C14H16CoN6O4S2 in P-1; r²SCAN+rVV10; N 2p orbital occupancy per atom: 3.7; N 2p-band center vs. VBM (occupied states): -5.23 eV; H 1s orbital occupancy per atom: 0.5; H 1s-band center vs. VBM (occupied states): -7.45 eV; S 3p orbital occupancy per atom: 4.3; S 3p-band center vs. VBM (occupied states): -2.68 eV
YScO2Te in P21/m, monoclinic; r²SCAN; Te 5s orbital occupancy per atom: 1.7; Te 5s-band center vs. VBM (occupied states): -10.71 eV; Te 5p orbital occupancy per atom: 4.8; Te 5p-band center vs. VBM (occupied states): -2.14 eV
Ba6Pt2CuBr3 in C2/m, monoclinic; r²SCAN+rVV10; Ba 5p orbital occupancy per atom: 6.0; mean energy of the filled barium 5p states measured from the Fermi level: -14.30 eV; Pt 5d orbital occupancy per atom: 9.5; mean energy of the filled platinum 5d states measured from the Fermi level: -3.05 eV; Cu 3d orbital occupancy per atom: 9.9; mean energy of the filled copper 3d states measured from the Fermi level: -2.99 eV
Nd3Cu3Sb4 in I-43d, cubic; r²SCAN; Nd 5d orbital occupancy per atom: 2.3; Nd 5d-band center vs. VBM (occupied states): -2.62 eV; Cu 3d orbital occupancy per atom: 9.7; Cu 3d-band center vs. VBM (occupied states): -3.36 eV; Sb 5s orbital occupancy per atom: 1.6; Sb 5s-band center vs. VBM (occupied states): -9.41 eV
Ba8PdAs2 in C2/m, monoclinic; r²SCAN; As 4p orbital occupancy per atom: 5.0; mean energy of the filled arsenic 4p states measured from the Fermi level: -2.13 eV
ordered NaI0.8Cl0.2 in I4/mmm, tetragonal; r²SCAN+rVV10; I 5p orbital occupancy per atom: 5.7; I 5p-band center vs. VBM (occupied states): -0.98 eV; Cl 3p orbital occupancy per atom: 5.8; Cl 3p-band center vs. VBM (occupied states): -1.82 eV
Mo3S3I in R-3; r²SCAN; Mo 4d orbital occupancy per atom: 5.2; mean energy of the filled molybdenum 4d states measured from the Fermi level: -2.66 eV; S 3p orbital occupancy per atom: 4.5; mean energy of the filled sulfur 3p states measured from the Fermi level: -3.83 eV; I 5p orbital occupancy per atom: 5.0; mean energy of the filled iodine 5p states measured from the Fermi level: -3.54 eV
ScZr2AgN in P4/mmm; r²SCAN; N 2p orbital occupancy per atom: 4.1; mean energy of the filled nitrogen 2p states measured from the Fermi level: -4.79 eV